Calculated properties

[DFT-PBEsol] Ta3NbAu in Cm: K0 = 204 GPa
[DFT (r2SCAN)] Nb2CrRu in Fm-3m: K0 = 240 GPa